H₂O + B(OH)₂(NHSiH₃) reaction yielding SiH₃(NH₂) + B(OH)₃ in water, purely implicit solvation in pure water, undissociated molecules at 1 M
functional: DLPNO-CCSD(T)/CBS//B3LYP-D4 plus ωB97M-V/SMD solvation
remark: checked against only a few measurements
reaction free energy at 25 °C: -24.3 kJ mol⁻¹

H₂O₂ + GeH₂(OH)(SiH₃) reaction yielding H₂O + GeH(OH)₂(SiH₃) in water, purely implicit solvation in pure water, undissociated molecules at 1 M
functional: DLPNO-CCSD(T)/CBS//B3LYP-D4 plus ωB97M-V/SMD solvation
remark: checked against only a few measurements
reaction free energy at 25 °C: -385.5 kJ mol⁻¹

aqueous reaction [PH(O)2(OCH2CH3)]⁻ + H2O → CH3CH2OH + [PH(O)2(OH)]⁻, purely implicit solvation in pure water, undissociated molecules at 1 M
functional: PBE0-D3(BJ)/SMD//B3LYP-D4
remark: checked against only a few measurements
reaction free energy at 25 °C: -4.9 kJ mol⁻¹

reaction of Ta(O)(OH)₂(NHTa(O)(OH)₂) with H₃PO₄ in water to give Ta(O)(OH)₂(OP(O)(OH)₂) and Ta(O)(OH)₂(NH₂), purely implicit solvation in pure water, undissociated molecules at 1 M
functional: ωB97M-V/C-PCM//B3LYP-D4
remark: checked against only a few measurements
reaction free energy at 25 °C: -26.7 kJ mol⁻¹

aqueous reaction Si(OH)2(OSiH3)(C(CH3)3) + HF → SiF(OH)2(C(CH3)3) + SiH3(OH), purely implicit solvation in pure water, undissociated molecules at 1 M
functional: DLPNO-CCSD(T)/CBS//B3LYP-D4 plus ωB97M-V/SMD solvation
remark: checked against only a few measurements; the continuum hydrates HF too weakly
reaction free energy at 25 °C: -32.5 kJ mol⁻¹

conversion of [BF(OH)₃]⁻ and H₂O to [B(OH)₄]⁻ and HF in water, purely implicit solvation in pure water, undissociated molecules at 1 M
functional: DLPNO-CCSD(T)/CBS//B3LYP-D4 plus ωB97M-V/SMD solvation
remark: ωB97M-V favors borates' fluorination far too much, to judge by measurements; the continuum hydrates HF too weakly
reaction free energy at 25 °C: 54.9 kJ mol⁻¹

HF + Si(OSiH₃)₄ reaction yielding SiF(OSiH₃)₃ + SiH₃(OH) in water, purely implicit solvation in pure water, undissociated molecules at 1 M
functional: ωB97M-V/SMD//B3LYP-D4
remark: checked against only a few measurements; the continuum hydrates HF too weakly
reaction free energy at 25 °C: -24.6 kJ mol⁻¹
ΔE_elec of reaction: -20.7 kJ mol⁻¹

aqueous reaction CH3COOH + Ga(OH)2(OGa(OH)2(H2O))(H2O) → Ga(OH)2(OC(O)(CH3))(H2O) + Ga(OH)3(H2O), purely implicit solvation in pure water, undissociated molecules at 1 M
functional: PBE0-D3(BJ)/SMD//B3LYP-D4
remark: checked against only a few measurements
reaction free energy at 25 °C: 24.6 kJ mol⁻¹

CH₃C(O)OOH + SiH₂F(SiH₃) reaction yielding CH₃COOH + SiH₂F(OSiH₃) in water, purely implicit solvation in pure water, undissociated molecules at 1 M
functional: LC-ωPBE-D3(BJ)/SMD//B3LYP-D4
remark: checked against only a few measurements
reaction free energy at 25 °C: -528.2 kJ mol⁻¹

the aqueous reaction HF + SiH(GeH3)2(SiH3) → SiHF(GeH3)(SiH3) + GeH4, undissociated molecules at 1 mol/L in pure water, no explicit solvent
functional: LC-ωPBE-D3(BJ)/SMD//B3LYP-D4
remark: checked against only a few measurements; the continuum hydrates HF too weakly
reaction free energy at 25 °C: -68.8 kJ mol⁻¹

reaction of Si(OH)₃(N(SiH₃)₂) with H₂SO₄ in water to give Si(OH)₃(OS(O)₂(OH)) and SiH₃(NHSiH₃), purely implicit solvation in pure water, undissociated molecules at 1 M
functional: ωB97M-V/C-PCM//B3LYP-D4
remark: checked against only a few measurements
reaction free energy at 25 °C: -27.7 kJ mol⁻¹

conversion of [Si(OH)₃(SiH₂BH₃)]⁻ and CH₃C(O)OOH to [Si(OH)₃(OSiH₂BH₃)]⁻ and CH₃COOH in water, purely implicit solvation in pure water, undissociated molecules at 1 M
functional: r²SCAN-D4/SMD//B3LYP-D4
remark: checked against only a few measurements
reaction free energy at 25 °C: -530.3 kJ mol⁻¹

aqueous-phase reaction of Si(OH)₂(CH₃)(NHSiH₃) with H₃PO₄ to form Si(OH)₂(CH₃)(OP(O)(OH)₂) and SiH₃(NH₂), purely implicit solvation in pure water, undissociated molecules at 1 M
functional: ωB97M-V/C-PCM//B3LYP-D4
remark: checked against only a few measurements
reaction free energy at 25 °C: -42.9 kJ mol⁻¹

HF + Si(GeH₃)₄ reaction yielding SiF(GeH₃)₃ + GeH₄ in water, purely implicit solvation in pure water, undissociated molecules at 1 M
functional: ωB97M-V/SMD//B3LYP-D4
remark: checked against only a few measurements; the continuum hydrates HF too weakly
reaction free energy at 25 °C: -72.3 kJ mol⁻¹
ΔE_elec of reaction: -59.8 kJ mol⁻¹

reaction Si(NH₂)₃(N(SiH₃)₂) + H₂O₂ → Si(NH₂)₃(OOH) + SiH₃(NHSiH₃) in aqueous solution, purely implicit solvation in pure water, undissociated molecules at 1 M
functional: r²SCAN-D4/SMD//B3LYP-D4
remark: checked against only a few measurements
reaction free energy at 25 °C: -32.1 kJ mol⁻¹

the aqueous reaction CH3C(O)OOH + GeH4 → CH3COOH + GeH3(OH), undissociated molecules at 1 mol/L in pure water, no explicit solvent
functional: DLPNO-CCSD(T)/CBS//B3LYP-D4 plus ωB97M-V/SMD solvation
remark: checked against only a few measurements
reaction free energy at 25 °C: -366.3 kJ mol⁻¹

aqueous reaction H2O + H16Si10 (SMILES [SiH2]1[SiH]2[SiH2][SiH]3[SiH2][SiH]1[SiH2][SiH]([SiH2]2)[SiH2]3) → H16OSi10 (SMILES O[SiH]1[SiH]2[SiH2][SiH]3[SiH2][SiH]([SiH2]2)[SiH2][SiH]1[SiH2]3) + H2, purely implicit solvation in pure water, undissociated molecules at 1 M
functional: ωB97M-V/C-PCM//B3LYP-D4
remark: checked against only a few measurements
reaction free energy at 25 °C: -51.5 kJ mol⁻¹

the aqueous reaction H2O + In(OH)2(PH2)(H2O) → PH3 + In(OH)3(H2O), undissociated molecules at 1 mol/L in pure water, no explicit solvent
functional: ωB97M-V/SMD//B3LYP-D4
remark: checked against only a few measurements
reaction free energy at 25 °C: 22.1 kJ mol⁻¹
ΔE_elec of reaction: 41.6 kJ mol⁻¹

HF + GeHF₂(SiH₃) reaction yielding GeF₃(SiH₃) + H₂ in water, purely implicit solvation in pure water, undissociated molecules at 1 M
functional: r²SCAN-D4/SMD//B3LYP-D4
remark: checked against only a few measurements; the continuum hydrates HF too weakly
reaction free energy at 25 °C: -50.6 kJ mol⁻¹

HF + GeF₃(OSiH₃) reaction yielding SiH₃(OH) + GeF₄ in water, purely implicit solvation in pure water, undissociated molecules at 1 M
functional: r²SCAN-D4/SMD//B3LYP-D4
remark: checked against only a few measurements; the continuum hydrates HF too weakly
reaction free energy at 25 °C: -7.4 kJ mol⁻¹

aqueous reaction H7FO12Si8 (SMILES F[Si]12O[SiH]3O[SiH]4O[SiH]5O[SiH](O3)O[SiH](O[SiH](O5)O[SiH](O4)O1)O2) + H2O → H9FO13Si8 (SMILES O[SiH]1O[SiH]2O[SiH]3O[SiH](O1)O[SiH]1O[SiH](O3)O[SiH](O2)O[Si](O)(F)O1), purely implicit solvation in pure water, undissociated molecules at 1 M
functional: ωB97M-V/C-PCM//B3LYP-D4
remark: checked against only a few measurements
reaction free energy at 25 °C: 18.5 kJ mol⁻¹

HF + SiH(OH)₂(NHSiH₃) reaction yielding SiH₃(NH₂) + SiHF(OH)₂ in water, purely implicit solvation in pure water, undissociated molecules at 1 M
functional: LC-ωPBE-D3(BJ)/SMD//B3LYP-D4
remark: checked against only a few measurements; the continuum hydrates HF too weakly
reaction free energy at 25 °C: -69.1 kJ mol⁻¹

aqueous-phase reaction of H₃PO₄ with Ge(OH)₃(OGeH₃) to form P(O)(OH)₂(OGe(OH)₃) and GeH₃(OH), purely implicit solvation in pure water, undissociated molecules at 1 M
functional: ωB97M-V/SMD//B3LYP-D4
remark: checked against only a few measurements
reaction free energy at 25 °C: 4.8 kJ mol⁻¹
ΔE_elec of reaction: -1.9 kJ mol⁻¹

H₂O + SiH(GeH₃)(SiH₃)₂ reaction yielding Si(OH)(GeH₃)(SiH₃)₂ + H₂ in water, purely implicit solvation in pure water, undissociated molecules at 1 M
functional: PBE0-D3(BJ)/SMD//B3LYP-D4
remark: checked against only a few measurements
reaction free energy at 25 °C: -28.5 kJ mol⁻¹

H₂O + GeH₂(GeH₃)₂ reaction yielding GeH₄ + GeH₂(OH)(GeH₃) in water, purely implicit solvation in pure water, undissociated molecules at 1 M
functional: ωB97M-V/SMD//B3LYP-D4
remark: checked against only a few measurements
reaction free energy at 25 °C: 8.3 kJ mol⁻¹
ΔE_elec of reaction: 27.6 kJ mol⁻¹

SiH(NH₂)₃ + H₂O reaction yielding Si(OH)(NH₂)₃ + H₂ in water, purely implicit solvation in pure water, undissociated molecules at 1 M
functional: LC-ωPBE-D3(BJ)/SMD//B3LYP-D4
remark: checked against only a few measurements
reaction free energy at 25 °C: -85.8 kJ mol⁻¹

the aqueous reaction CH3C(O)OOH + GeH(GeH3)2(SiH3) → CH3COOH + GeH(GeH3)(SiH3)(OGeH3), undissociated molecules at 1 mol/L in pure water, no explicit solvent
functional: DLPNO-CCSD(T)/CBS//B3LYP-D4 plus ωB97M-V/SMD solvation
remark: checked against only a few measurements
reaction free energy at 25 °C: -338.4 kJ mol⁻¹

H₂O + SiH(GeH₃)(SiH₃)₂ reaction yielding SiH(OH)(SiH₃)₂ + GeH₄ in water, purely implicit solvation in pure water, undissociated molecules at 1 M
functional: LC-ωPBE-D3(BJ)/SMD//B3LYP-D4
remark: checked against only a few measurements
reaction free energy at 25 °C: -35.9 kJ mol⁻¹

aqueous reaction Si(OH)2(CH3)(OSi(OH)3) + H3PO4 → Si(OH)2(CH3)(OP(O)(OH)2) + Si(OH)4, purely implicit solvation in pure water, undissociated molecules at 1 M
functional: r²SCAN-D4/SMD//B3LYP-D4
remark: checked against only a few measurements
reaction free energy at 25 °C: 5.0 kJ mol⁻¹

the aqueous reaction H2O + SiF3(OP(O)(OH)2) → H3PO4 + SiF3(OH), undissociated molecules at 1 mol/L in pure water, no explicit solvent
functional: r²SCAN-D4/SMD//B3LYP-D4
remark: checked against only a few measurements
reaction free energy at 25 °C: -24.9 kJ mol⁻¹

the aqueous reaction HF + Ga(OH)2(NHGa(OH)2(H2O))(H2O) → Ga(OH)2(NH2)(H2O) + GaF(OH)2(H2O), undissociated molecules at 1 mol/L in pure water, no explicit solvent
functional: ωB97M-V/SMD//B3LYP-D4
remark: checked against only a few measurements; the continuum hydrates HF too weakly
reaction free energy at 25 °C: -54.0 kJ mol⁻¹
ΔE_elec of reaction: -31.6 kJ mol⁻¹

HCl + Te(GeH₃)(GeH₂OH) reaction yielding TeH(GeH₃) + GeH₂Cl(OH) in water, purely implicit solvation in pure water, undissociated molecules at 1 M
functional: ωB97M-V/C-PCM//B3LYP-D4
remark: checked against only a few measurements
reaction free energy at 25 °C: -18.3 kJ mol⁻¹